DFT results

revPBE gives Al2Cu (P-3m1) a minimum optical phonon frequency ω_min at the Γ point (imaginary modes negative) of 153.9 cm-1.

MACE-MPA-0 (machine-learned potential) predicts that Zr2CN (P4/mmm, #123) (+1.5% uniaxial strain along [001]) has a minimum optical phonon frequency ω_min at the Γ point (imaginary modes negative) of 173.2 cm-1.

GGA-PBEsol predicts that a 2D form of tin(II) sulfide (SnS) has a minimum optical phonon frequency ω_min at the Γ point (imaginary modes negative) of 45.05 cm-1.

RPBE predicts that Cs2TlLaCl6 (Fm-3m, #225) has a minimum optical phonon frequency ω_min at the Γ point (imaginary modes negative) of -52.11 cm-1.

GGA-PBEsol predicts that MoSn2 (P6222) (+1.6% biaxial strain in the (0001) plane, other dimensions held) has a minimum optical phonon frequency ω_min at the Γ point (imaginary modes negative) of 81.48 cm-1.

MACE-MPA-0 (machine-learned potential) predicts that ordered RbCaAs0.5Sb0.5 (P4mm, #99) (+1.5% biaxial strain in the (001) plane, other dimensions held) has a minimum optical phonon frequency ω_min at the Γ point (imaginary modes negative) of 45.52 cm-1.

GGA-PBEsol predicts that HfMoN2 (P-6m2, #187) has a minimum optical phonon frequency ω_min at the Γ point (imaginary modes negative) of 156.3 cm-1.

PET-OMat-S (machine-learned potential) gives In2PCl (R-3m, #166) a minimum optical phonon frequency ω_min at the Γ point (imaginary modes negative) of -132.3 cm-1.

GGA-PBEsol gives Cd3SSe2 (I-4m2) a minimum optical phonon frequency ω_min at the Γ point (imaginary modes negative) of 39.68 cm-1.

PET-OMat-S (machine-learned potential) predicts that Sn5STe4 (I4/mmm) has a minimum optical phonon frequency ω_min at the Γ point (imaginary modes negative) of -99.93 cm-1.

GGA-PBEsol gives TiPd2Ir (Fm-3m, #225) a minimum optical phonon frequency ω_min at the Γ point (imaginary modes negative) of 107.9 cm-1.

EAM (force field) gives FePt2Ni (P-6m2, #187) a minimum optical phonon frequency ω_min at the Γ point (imaginary modes negative) of 48.17 cm-1.

DFT-LDA predicts that Sb2Te3 (R-3m) (-4.5% biaxial strain in the (0001) plane) has a minimum optical phonon frequency ω_min at the Γ point (imaginary modes negative) of 50.19 cm-1.

PBE+D3(BJ) gives tetragonal silver(I) iodide (P4/nmm, #129) (+1.5% biaxial strain in the (001) plane) a minimum optical phonon frequency ω_min at the Γ point (imaginary modes negative) of 27.80 cm-1.

MACE-MPA-0 (machine-learned potential) predicts that Sc2PBr3 (P4/mmm) has a minimum optical phonon frequency ω_min at the Γ point (imaginary modes negative) of 34.12 cm-1.

PET-OMat-S (machine-learned potential) predicts that L12 Pt3Zn has a minimum optical phonon frequency ω_min at the Γ point (imaginary modes negative) of 91.07 cm-1.

GGA-PBEsol predicts that defect chalcopyrite HgGa2S4 (I-4) (+1% uniaxial strain along [001]) has a minimum optical phonon frequency ω_min at the Γ point (imaginary modes negative) of 59.65 cm-1, a mean electronic dielectric constant ε∞ of 6.900 and a directionally averaged long-wavelength refractive index of 2.627. Measurements on unstrained HgGa2S4 (I-4) find a refractive index of 2.472 (single crystal, at 1150 nm, in the basal plane, 293 K).

r²SCAN gives LiHF2 (R-3m) a minimum optical phonon frequency ω_min at the Γ point (imaginary modes negative) of 164.0 cm-1, a mean electronic dielectric constant ε∞ of 1.879, a directionally averaged long-wavelength refractive index of 1.371 and a birefringence (ne − no) of 0.097. In experiments on LiHF2 (R-3m), the refractive index is 1.319 (at 589 nm, middle principal value).

GGA-PBEsol predicts that ordered InP0.5Sb0.5 (P-4m2, #115) (+3.6% shear strain between [100] and [001]) has a minimum optical phonon frequency ω_min at the Γ point (imaginary modes negative) of 44.05 cm-1.

GGA-PBEsol gives ordered ZnS0.5Se0.5 (R3m, #160) a minimum optical phonon frequency ω_min at the Γ point (imaginary modes negative) of 60.86 cm-1.

MACE-MPA-0 (machine-learned potential) predicts that TiIr2Al (P4/mmm, #123) has a minimum optical phonon frequency ω_min at the Γ point (imaginary modes negative) of 73.41 cm-1.

PBE+D3(BJ) predicts that 2H-tin(IV) sulfide (P-3m1, #164) (-0.5% uniaxial strain along [1-100]) has a minimum optical phonon frequency ω_min at the Γ point (imaginary modes negative) of 198.8 cm-1.

GGA-PBEsol gives YAgTe2 (P-421m) (+1% uniaxial strain along [110]) a minimum optical phonon frequency ω_min at the Γ point (imaginary modes negative) of 44.13 cm-1.

r²SCAN gives In3ScAl2N6 (P31m) (-2.4% uniaxial strain along [11-20]) a minimum optical phonon frequency ω_min at the Γ point (imaginary modes negative) of 133.4 cm-1, a mean electronic dielectric constant ε∞ of 5.809 and a directionally averaged long-wavelength refractive index of 2.410.